[r²SCAN+rVV10 on rescaled PBEsol geometries] W (space group Im-3m), solute Ag on the (110) surface, unreconstructed, with the step along [1-11], on the vicinal (5 4 -1) surface with terraces 11.6 Å wide, one Ag per 8.2 Å of step (remark: this method missed its lab check): step binding energy (most stable step site vs. most stable terrace site, positive if the step is favored) = 0.40 eV, change in step energy per unit length on moving Ag from the terrace to the step = -48 meV/Å, dilute-limit Boltzmann estimate of log10(best step site occupancy/best terrace site occupancy) at 25 °C = 6.7, dilute-limit Boltzmann estimate of log10(best step site occupancy/best terrace site occupancy) at 200 °C = 4.2, dilute-limit Boltzmann estimate of log10(best step site occupancy/best terrace site occupancy) at 400 °C = 3.0
[DFT (PBEsol)] copper (Cu) (space group Fm-3m, no. 225), Mg impurity on the (100) surface, on unreconstructed stepped (9 -1 1) with 11.4 Å terraces and step edges parallel to [011], one Mg every 7.6 Å along the step direction (remark: the same calculation in r2SCAN+rVV10 missed its lab check; the binding is too near zero to tell its sign): step binding energy (most stable step site vs. most stable terrace site, positive if the step is favored) = -0.02 eV, change in step energy per unit length on moving Mg from the terrace to the step = 3 meV/Å, dilute-limit Boltzmann estimate of log10(best step site occupancy/best terrace site occupancy) at 25 °C = -0.3, dilute-limit Boltzmann estimate of log10(best step site occupancy/best terrace site occupancy) at 200 °C = -0.2, dilute-limit Boltzmann estimate of log10(best step site occupancy/best terrace site occupancy) at 400 °C = -0.1
[r²SCAN+rVV10 on rescaled PBEsol geometries] elemental rhodium (Rh) (space group Fm-3m, no. 225), In impurity on the (111) surface, unreconstructed stepped (332) slab, type-B close-packed step edge with a triangular microfacet, terraces 12.3 Å across, 8.0 Å of step per In atom (remark: this method missed its lab check; run without spin, though the metal is nearly magnetic): step binding energy (most stable step site vs. most stable terrace site, positive if the step is favored) = 0.32 eV, change in step energy per unit length on moving In from the terrace to the step = -40 meV/Å, dilute-limit Boltzmann estimate of log10(best step site occupancy/best terrace site occupancy) at 25 °C = 5.4, dilute-limit Boltzmann estimate of log10(best step site occupancy/best terrace site occupancy) at 200 °C = 3.4, dilute-limit Boltzmann estimate of log10(best step site occupancy/best terrace site occupancy) at 400 °C = 2.4
[RPBE on rescaled PBEsol geometries] molybdenum (Mo) (space group Im-3m, no. 229), Pb impurity on the (110) surface, on unreconstructed stepped (5 4 -1) with 11.5 Å terraces and step edges parallel to [1-11], one Pb every 8.1 Å along the step direction (remark: the same calculation in r2SCAN+rVV10 missed its lab check): step binding energy (most stable step site vs. most stable terrace site, positive if the step is favored) = 0.33 eV, change in step energy per unit length on moving Pb from the terrace to the step = -40 meV/Å, dilute-limit Boltzmann estimate of log10(best step site occupancy/best terrace site occupancy) at 25 °C = 5.6, dilute-limit Boltzmann estimate of log10(best step site occupancy/best terrace site occupancy) at 200 °C = 3.5, dilute-limit Boltzmann estimate of log10(best step site occupancy/best terrace site occupancy) at 400 °C = 2.5